Computed values

crystal; case; method; remark; ΔG°(25 °C) [kJ/mol]
aqueous conversion of [Ag(NO3)2(H2O)2]⁻ (roughly seesaw, singlet, ligand bound by 2 O) to [Ag(NO3)2]⁻ (linear, singlet, ligand bound by 2 O); "balanced by liquid water; ligand, in any protonation state: nitrate"; ωB97M-V/SMD//B3LYP-D4 with no outer waters; not checked against measurements; -15.8
aqueous conversion of [Ce(C6H4NO2)(H2O)7]²⁺ (capped square antiprismatic, doublet, ligand bound by 1 carboxyl O and 1 ring N) to [Ce(C6H4NO2)(H2O)5]²⁺ (pentagonal bipyramidal, doublet, ligand bound by 1 carboxyl O and 1 ring N); "balanced by liquid water; ligand, in any protonation state: picolinate"; PBE0-D3(BJ)/SMD//B3LYP-D4 with no outer waters; not checked against measurements; -2.9
the aqueous conversion of [Ce(C6H4O2)2(H2O)4]⁻ (distorted dodecahedral, doublet, ligand bound by 4 phenolic O) to [Ce(C6H4O2)2(H2O)2]⁻ (pentagonal pyramidal, doublet, ligand bound by 4 phenolic O); "balanced by liquid water; ligand, in any protonation state: catecholate"; r2SCAN-D4/SMD//B3LYP-D4 with no outer waters; "not checked against measurements; Ce's f orbital was held fixed, which can move it by several kJ/mol"; 1.4
aqueous conversion of [Ce(H3SiO4)2(H2O)6]⁺ (square antiprismatic, doublet, ligand bound by 2 O, protonated at O ×6) to [Ce(H3SiO4)2(H2O)4]⁺ (octahedral, doublet, ligand bound by 2 O, protonated at O ×6); "balanced by liquid water; ligand, in any protonation state: silicate"; ωB97M-V/SMD//B3LYP-D4 with no outer waters; not checked against measurements; 11.4
aqueous conversion of [Ce(C2O4)(H2O)7]⁺ (capped square antiprismatic, doublet, ligand bound by 2 carboxyl O) to [Ce(C2O4)(H2O)6]⁺ (dodecahedral, doublet, ligand bound by 2 carboxyl O); "balanced by liquid water; ligand, in any protonation state: oxalate"; ωB97M-V/SMD//B3LYP-D4 with no outer waters; not checked against measurements; -0.6
the aqueous conversion of [La(C6H4O2)2(H2O)5]⁻ (distorted capped square antiprismatic, singlet, ligand bound by 4 phenolic O) to [La(C6H4O2)2(H2O)5]⁻ (dodecahedral, singlet, ligand bound by 3 phenolic O); ligand, in any protonation state: catecholate; r2SCAN-D4/SMD//B3LYP-D4 with no outer waters; not checked against measurements; 7.3
aqueous conversion of [Ru(C2H5O7P2)(OH)(H2O)2] (octahedral, triplet, ligand bound by 1 alcohol O and 2 phosphoryl O, protonated at phosphoryl O ×2) to [Ru(C2H6O7P2)(OH)2(H2O)2] (octahedral, triplet, ligand bound by 2 phosphoryl O, protonated at alcohol O and phosphoryl O ×2); "balanced by liquid water; ligand, in any protonation state: 1-hydroxyethane-1,1-diphosphonate"; PBE0-D3(BJ)/SMD//B3LYP-D4 with no outer waters; not checked against measurements; 13.3
aqueous conversion of [Y(C6H4O7)(H2O)5]⁻ (dodecahedral, singlet, ligand bound by 1 alcohol O and 2 carboxyl O) to [Y(C6H5O7)(OH)(H2O)3]⁻ (capped trigonal prismatic, singlet, ligand bound by 1 alcohol OH and 2 carboxyl O, protonated at coordinated alcohol O); "balanced by liquid water; ligand, in any protonation state: citrate"; PBE0-D3(BJ)/SMD//B3LYP-D4 with no outer waters; not checked against measurements; -9.8
aqueous conversion of [Fe(C4H2O4)(H2O)4]⁺ (octahedral, sextet, ligand bound by 2 carboxyl O) to [Fe(C4H3O4)(OH)(H2O)4]⁺ (octahedral, sextet, ligand bound by 1 carboxyl O, protonated at carboxyl O); "balanced by liquid water; ligand, in any protonation state: maleate"; PBE0-D3(BJ)/SMD//B3LYP-D4 with no outer waters; not checked against measurements; 5.7
aqueous conversion of [Hf(C3H2O4)(OH)(H2O)5]⁺ (dodecahedral, singlet, ligand bound by 2 carboxyl O) to [Hf(C3H2O4)(OH)(H2O)4]⁺ (pentagonal bipyramidal, singlet, ligand bound by 2 carboxyl O); "balanced by liquid water; ligand, in any protonation state: malonate"; ωB97M-V/SMD//B3LYP-D4 with 12 explicit outer waters and a learned potential's vibrations; "not checked against measurements; unsure by about 10 kJ/mol"; 9.0
aqueous conversion of [ReO3(C4H5O6)(H2O)] (distorted octahedral, singlet, ligand bound by 1 alcohol O and 1 carboxyl O, protonated at alcohol O and carboxyl O ×2) to [ReO2(C4H4O6)(OH)(H2O)] (octahedral, singlet, ligand bound by 1 alcohol O and 1 carboxyl O, protonated at alcohol O and carboxyl O); "balanced by liquid water; ligand, in any protonation state: L-tartrate"; r2SCAN-D4/SMD//B3LYP-D4 with no outer waters; not checked against measurements; 4.6
the aqueous conversion of [Hf(C2H2O3)(H2O)6]²⁺ (dodecahedral, singlet, ligand bound by 1 alcohol O and 1 carboxyl O) to [Hf(C2H3O3)(OH)(H2O)5]²⁺ (dodecahedral, singlet, ligand bound by 1 alcohol OH and 1 carboxyl O, protonated at coordinated alcohol O); "balanced by liquid water; ligand, in any protonation state: glycolate"; r2SCAN-D4/SMD//B3LYP-D4 with no outer waters; not checked against measurements; 5.8
aqueous conversion of [BaBr(H2O)8]⁺ (capped square antiprismatic, singlet) to [BaBr(H2O)7]⁺ (dodecahedral, singlet); mass-balanced with liquid-phase water; ωB97M-V/SMD//B3LYP-D4 with 12 explicit outer waters and a learned potential's vibrations; "not checked against measurements; unsure by about 10 kJ/mol"; 18.0
aqueous conversion of [Ag(C3H2O4)2]³⁻ (linear, singlet, ligand bound by 2 carboxyl O) to [Ag(C3H2O4)2]³⁻ (T-shaped, singlet, ligand bound by 3 carboxyl O); ligand, in any protonation state: malonate; PBE0-D3(BJ)/SMD//B3LYP-D4 with no outer waters; not checked against measurements; 2.7
aqueous conversion of [WO(C6H4O2)(OH)(H2O)2] (distorted octahedral, doublet, ligand bound by 2 phenolic O) to [WO(C6H4O2)(OH)(H2O)] (trigonal bipyramidal, doublet, ligand bound by 2 phenolic O); "balanced by liquid water; ligand, in any protonation state: catecholate"; r2SCAN-D4/SMD//B3LYP-D4 with no outer waters; not checked against measurements; 3.2
the aqueous conversion of [Ce(C5HF6O2)(H2O)6]²⁺ (square antiprismatic, doublet, ligand bound by 2 carbonyl O) to [Ce(C5HF6O2)(H2O)7]²⁺ (capped square antiprismatic, doublet, ligand bound by 2 carbonyl O); "balanced by liquid water; ligand, in any protonation state: hexafluoroacetylacetonate"; r2SCAN-D4/SMD//B3LYP-D4 with no outer waters; "not checked against measurements; Ce's f orbital was held fixed, which can move it by several kJ/mol"; 0.3
aqueous conversion of [Cr(C4H5O6)(H2O)4]²⁺ (octahedral, quartet, ligand bound by 1 alcohol OH and 1 carboxyl O, protonated at alcohol O, carboxyl O and coordinated alcohol O) to [Cr(C4H5O6)(H2O)5]²⁺ (octahedral, quartet, ligand bound by 1 carboxyl O, protonated at alcohol O ×2 and carboxyl O); "balanced by liquid water; ligand, in any protonation state: L-tartrate"; ωB97M-V/SMD//B3LYP-D4 with no outer waters; not checked against measurements; -0.5
aqueous conversion of [Zr(C4H5NO4)(OH)2(H2O)2] (pentagonal bipyramidal, singlet, ligand bound by 1 amine N and 2 carboxyl O) to [Zr(C4H5NO4)(OH)2(H2O)] (octahedral, singlet, ligand bound by 1 amine N and 2 carboxyl O); "balanced by liquid water; ligand, in any protonation state: iminodiacetate"; LC-ωPBE-D3(BJ)/SMD//B3LYP-D4 with no outer waters; not checked against measurements; 4.4
the aqueous conversion of [Cd(C2H8N2)(OH)(H2O)2]⁺ (distorted trigonal bipyramidal, singlet, ligand bound by 2 amine N) to [Cd(C2H8N2)(OH)]⁺ (trigonal planar, singlet, ligand bound by 2 amine N); "balanced by liquid water; ligand, in any protonation state: ethylenediamine"; ωB97M-V/SMD//B3LYP-D4 with no outer waters; not checked against measurements; 12.9
aqueous conversion of [Y(C3H2O4)2(H2O)5]⁻ (square antiprismatic, singlet, ligand bound by 3 carboxyl O) to [Y(C3H2O4)2(H2O)4]⁻ (dodecahedral, singlet, ligand bound by 4 carboxyl O); "balanced by liquid water; ligand, in any protonation state: malonate"; r2SCAN-D4/SMD//B3LYP-D4 with no outer waters; not checked against measurements; -0.1
aqueous conversion of [Ru(H2PO4)2(OH)(H2O)3] (octahedral, doublet, ligand bound by 2 phosphoryl O, protonated at phosphoryl O ×4) to [Ru(HPO4)(H2PO4)(H2O)3] (octahedral, doublet, ligand bound by 3 phosphoryl O, protonated at phosphoryl O ×3); "balanced by liquid water; ligand, in any protonation state: phosphate"; r2SCAN-D4/SMD//B3LYP-D4 with no outer waters; not checked against measurements; 17.3
the aqueous conversion of [Zn(C2H2N3)(C2H3N3)(H2O)4]⁺ (octahedral, singlet, ligand bound by 2 ring N, protonated at ring N) to [Zn(C2H3N3)2(OH)(H2O)]⁺ (tetrahedral, singlet, ligand bound by 2 ring N, protonated at ring N ×2); "balanced by liquid water; ligand, in any protonation state: 1,2,4-triazole"; ωB97M-V/SMD//B3LYP-D4 with no outer waters; not checked against measurements; -2.6
aqueous conversion of [Cu(C4H4O4)(H2O)]⁻ (distorted T-shaped, singlet, ligand bound by 2 carboxyl O) to [Cu(C4H4O4)(H2O)2]⁻ (T-shaped, singlet, ligand bound by 1 carboxyl O); "balanced by liquid water; ligand, in any protonation state: succinate"; PBE0-D3(BJ)/SMD//B3LYP-D4 with no outer waters; not checked against measurements; 14.4
the aqueous conversion of [Ba(C3H2O4)(H2O)8] (tricapped trigonal prismatic, singlet, ligand bound by 1 carboxyl O) to [Ba(C3H2O4)(H2O)6] (dodecahedral, singlet, ligand bound by 2 carboxyl O); "balanced by liquid water; ligand, in any protonation state: malonate"; LC-ωPBE-D3(BJ)/SMD//B3LYP-D4 with no outer waters; not checked against measurements; -23.2
the aqueous conversion of [Fe(C5H8NO4)(OH)(H2O)3]⁺ (octahedral, sextet, ligand bound by 1 amine N and 1 carboxyl O, protonated at carboxyl O) to [Fe(C5H8NO4)(OH)(H2O)3]⁺ (octahedral, sextet, ligand bound by 2 carboxyl O, protonated at amine N); ligand, in any protonation state: L-glutamate; LC-ωPBE-D3(BJ)/SMD//B3LYP-D4 with no outer waters; not checked against measurements; 6.9
the aqueous conversion of [Bi(C4H3O6)(H2O)3] (roughly octahedral, singlet, ligand bound by 1 alcohol O and 2 carboxyl O, protonated at alcohol O) to [Bi(C4H3O6)(H2O)2] (square pyramidal, singlet, ligand bound by 1 alcohol O and 2 carboxyl O, protonated at alcohol O); "balanced by liquid water; ligand, in any protonation state: L-tartrate"; LC-ωPBE-D3(BJ)/SMD//B3LYP-D4 with no outer waters; not checked against measurements; -7.3
aqueous conversion of [ReO3(H2PO4)(H2O)2] (distorted octahedral, singlet, ligand bound by 1 phosphoryl O, protonated at phosphoryl O ×2) to [ReO3(H3PO4)(OH)] (trigonal bipyramidal, singlet, ligand bound by 1 phosphoryl O, protonated at phosphoryl O ×3); "balanced by liquid water; ligand, in any protonation state: phosphate"; LC-ωPBE-D3(BJ)/SMD//B3LYP-D4 with no outer waters; not checked against measurements; -5.3
aqueous conversion of [TaO(C3H2O4)(OH)3]²⁻ (distorted octahedral, singlet, ligand bound by 2 carboxyl O) to [Ta(C3H2O4)(OH)5]²⁻ (octahedral, singlet, ligand bound by 1 carboxyl O); "balanced by liquid water; ligand, in any protonation state: malonate"; ωB97M-V/SMD//B3LYP-D4 with no outer waters; not checked against measurements; 29.0
aqueous conversion of [Sc(C2H5O7P2)(H2O)4] (pentagonal bipyramidal, singlet, ligand bound by 3 phosphoryl O, protonated at alcohol O and phosphoryl O) to [Sc(C2H5O7P2)(H2O)6] (square antiprismatic, singlet, ligand bound by 2 phosphoryl O, protonated at alcohol O and phosphoryl O); "balanced by liquid water; ligand, in any protonation state: 1-hydroxyethane-1,1-diphosphonate"; LC-ωPBE-D3(BJ)/SMD//B3LYP-D4 with no outer waters; not checked against measurements; 28.5
aqueous conversion of [Ca(C2H4O7P2)(H2O)5]²⁻ (pentagonal bipyramidal, singlet, ligand bound by 2 phosphoryl O, protonated at alcohol O) to [Ca(C2H4O7P2)(H2O)4]²⁻ (pentagonal bipyramidal, singlet, ligand bound by 3 phosphoryl O, protonated at alcohol O); "balanced by liquid water; ligand, in any protonation state: 1-hydroxyethane-1,1-diphosphonate"; PBE0-D3(BJ)/SMD//B3LYP-D4 with no outer waters; not checked against measurements; 0.2
aqueous conversion of [Sn(HSO4)(H2O)4]⁺ (roughly square pyramidal, singlet, ligand bound by 1 sulfuryl O, protonated at sulfuryl O) to [Sn(HSO4)(H2O)3]⁺ (seesaw, singlet, ligand bound by 1 sulfuryl O, protonated at sulfuryl O); "balanced by liquid water; ligand, in any protonation state: sulfate"; PBE0-D3(BJ)/SMD//B3LYP-D4 with no outer waters; not checked against measurements; -8.1
the aqueous conversion of [Mn(C3H4N2)2(H2O)4]²⁺ (octahedral, sextet, ligand bound by 2 ring N, protonated at ring N ×2) to [Mn(C3H4N2)2(H2O)3]²⁺ (trigonal bipyramidal, sextet, ligand bound by 2 ring N, protonated at ring N ×2); "balanced by liquid water; ligand, in any protonation state: imidazole"; r2SCAN-D4/SMD//B3LYP-D4 with no outer waters; not checked against measurements; 5.6